HSE06-D3(BJ)//r2SCAN+rVV10 gives the reaction Cu(CO)2* + Cl* → Cu vacancy + CuCl(CO)2(g) at a top Cu atom (originally bonded to 3 Cl) on CuCl(110) (1.60 nm² cell) (remark: not checked against measurements; a state may be metastable; the whole slab distorted, so it may not be the real surface) a ΔE_des of the etch product of 1.67 eV.
r²SCAN predicts that rocksalt-structured Al0.67Sc0.33N with 8.33% of its cation sites taken by Zn and 8.33% by Hf (σ = 0, single SQS configuration, Al24Sc16Hf4Zn4N48) (remark: the same calculation in r2SCAN+rVV10 missed its lab check) has an E − E_wz of 97.3 meV per formula unit.
binary-encounter-Bethe (BEB) theory on G0W0 levels//ωB97X-D3(BJ) gives gaseous In(allyl)Me (name: (allyl)(methyl)indium) (remark: not checked against measurements) an energy of the electron-impact ionisation cross-section maximum of 70 eV.
r²SCAN predicts that InAlP2 (P-4m2) doped with silicon to 6.8×10²⁰ cm⁻³ (6.25% of the aluminum sites) (ordered alloy, periodically repeated neutral dopants, lattice constants fixed at the undoped r2SCAN values, no SOC) (remark: not checked against measurements) has a free-electron density normalized to the dopant density (n/N_dop) of 1.
r2SCAN+rVV10 predicts that the reaction O-Si(OEt)3* + H2O2 → O-Si(OEt)2(OOH)* + EtOH (co-reactant's ligand exchange; following O-H* + Si(OEt)4 → O-Si(OEt)3* + EtOH; the grafted Si is bonded to one O of the surface) on α-cristobalite SiO2(101) surface with 4.9 single silanol groups/nm² (simulation cell of area 1.63 nm²) has a slab HOMO energy vs. vacuum before reaction of -7.14 eV, an E_LUMO − E_vac of the slab before reaction of -1.09 eV, an energy of the slab's highest occupied state with respect to vacuum after reaction and desorption of any gaseous byproduct of -7.44 eV and a slab LUMO energy relative to vacuum after the reaction step (any gaseous product removed) of -1.98 eV.
LAK on r2SCAN geometries predicts that an O atom (bonded to 3 Ga at 1.82 to 1.99 Å) in amorphous In-Ga oxide (In:Ga = 1:2) (defect-free, quenched sample 4) (remark: such values missed their lab check; a learned potential made the glass) has a ¹⁷O C_Q of 4.96 MHz.
r²SCAN gives sulfur trapped by the aluminum vacancy in AlNi3 (Pm-3m) (S adjacent to 12 Ni) (remark: run without spin, though r2SCAN would give the crystal moments) a Bader charge on S of -0.56 e and a Bader atomic volume of sulfur of 13.5 Å3.
DD-PBE0 on HSE06 geometries predicts that the Li-C pair (Li(Ga)–C(O)) in monoclinic Ga2O3 (charge +1, spin 1/2, on the Ga site with 6 O at a mean 2.00 Å and the O site with 4 Ga at a mean 2.01 Å, about Cs symmetry, nucleus: O with 3 Ga at 1.83 to 1.88 Å, 2.62 Å from the atom with the most spin) (remark: this charge is never the stable one) has an isotropic ¹⁷O hyperfine constant A_iso of -29.7 MHz, an A_dip(¹⁷O) (A∥ = A_iso + 2A_dip) of -6.13 MHz, an oxygen-17 quadrupole coupling constant (QCC) of 5.37 MHz and a site spin magnetisation (Voronoi-cell integration) of 0.035 electrons.
G0W0@ωB97X-D3(BJ)//ωB97X-D3(BJ) gives gaseous SnH2(NH2)2 (name: diamidodihydridotin) (remark: not checked against measurements) an IE of occupied level 8, numbered from the top with degenerate levels merged of 26.1 eV.
HSE predicts that interstitial O in amorphous In-Zn-O with an In/Zn atomic ratio of 1/1 (site where the defect resides as a peroxide in charge state 0, first O coordinated by Zn (1.96, 2.09 Å), second O by Zn (2.06 Å) and In (2.13 Å), Fermi level at the conduction band minimum, relative to ½O2) (remark: a learned potential made the glass; not checked against measurements, and a related check on crystals missed; one site in one model) has a defect formation energy E^f[X^q] for q = 0 of 0.93 eV and a defect formation energy E^f[X^q] for q = -2 of -0.04 eV.
r²SCAN predicts that the Si-Ba pair (Si(Hf)–Ba(Hf)) in monoclinic HfO2 (charge-state-specific ground-state geometry) (remark: not checked against measurements) has a relaxation volume ΔV_rel of the -2 charge state, Fermi energy at the valence band edge of 12.6 Å3, a V_rel (q = -2, E_F = CBM) of 10.9 Å3, a rate of change of the formation energy with equibiaxial tensile strain in (001), charge -2, Fermi level at the top of the valence band of -201 meV/% and a first derivative of the defect formation energy with respect to tensile strain, [100] uniaxial stress, q = -2, Fermi level pinned at the top of the valence band of -165 meV/%.
r2SCAN ΔSCF on r2SCAN+rVV10 geometries gives a surface O atom (bonded to H and Zn, and to Zr of the adsorbate; donating an H bond to O; 0.6 Å above the adsorbate-free surface's top heavy atom) beside the adsorbed product of the step O-H* + ZrCp(NMe2)3 → O-Zr(C5H5)(NMe2)2* + HNMe2 on hydroxylated (0001) surface of wurtzite ZnO with 5.6 bridging OH groups per nm² (θ = 0.92 nm⁻²) (remark: its lab check passed, but had no case like this; the slab has an unscreened polarization field; the slab's own field lowers the top's lines by roughly 0.2 eV against the substrate's; the product may have lower forms) an O 1s core-level binding energy (CLBE, from the surface's pre-adsorption vacuum level, aligned to one measured peak) of 533.78 eV, an O 1s binding energy shift relative to the substrate peak of 0.50 eV and an O 1s core-level shift excluding final-state screening, relative to the same line of the substrate of -0.24 eV.
LC-ωPBE-D3(BJ)/SMD//B3LYP-D4 gives the aqueous reaction Zn(OH)(H2O)2-OSn(OH)3 + HF (Zn-O scission, cluster model of In, Ga, Zn or Sn oxide, e.g. IGZO, ITO) (extra explicit waters: 3, etchant: 1 M, path: new group binds to the metal first) (remark: this method missed its lab check; the metal has fewer neighbors than in many solids, so may react far more easily than its film; the metal may hold too few waters; ωB97M-V's barriers on metals are below measured ones; forms with a further bridge, which can be much lower, were left out) a maximum Gibbs energy rise from the reactants or any minimum to a later transition state at 25 °C of 38.9 kJ mol⁻¹ and a log10 of the pseudo-first-order Eyring rate constant per bond in s⁻¹ at 25 °C and 1 mol/L etchant of 6.0.
r2SCAN+rVV10 gives zinc- and titanium-codoped wurtzite Al0.75Sc0.25N, with 8.33% and 8.33% of cation sites occupied, respectively (zero stress, one Al28Sc12Ti4Zn4N48 SQS supercell, coherent switching path through the planar layered-hexagonal structure) (remark: this method missed its lab check; real films switch at far lower fields) a forward intrinsic coercive field (maximum-slope estimate from the switching path) of 11.8 MV/cm and an intrinsic coercive field from the maximum slope of the switching path, backward of 10.9 MV/cm.
r2SCAN with a full core hole gives an O atom (neighbours Ga at 1.84 Å (which has 4 O), Ga at 1.85 Å (4 O), Ga at 2.02 Å (4 O)) in amorphous Ga-Zn mixed oxide with a molar Ga-to-Zn ratio of 5:1 (defect-free, melt-quenched sample 5, broadened by 1 eV, energy scale aligned to the experimental peak of ZnO) (remark: not checked against measurements; a learned potential made the glass) a maximum cross-section σ_max of the 1st of 3 O K-edge absorption peaks of 1.13 Mb, an O K-edge XAS intensity at the top of peak 2 of 3 (as a cross section) of 1.12 Mb and an oxygen K-edge X-ray absorption cross section at peak 3 of 3 of 0.36 Mb.
PBEsol with a finer k-mesh on r2SCAN+rVV10 geometries gives (001)-oriented polar orthorhombic Hf0.5Zr0.5O2 (space group Pca2_1) between short-circuited tantalum-terminated TaN(111) electrodes (8 cation planes thick, ordered alloy, rock-salt TaN strained to fit the film, abrupt single-domain model, polarization counted from cubic fluorite, with 1 O added for each outermost cation at its top interface) (remark: not checked against measurements; an electrode reconstructed) an energy difference between the two polarisation directions (upward minus downward) of 0.39 J m⁻².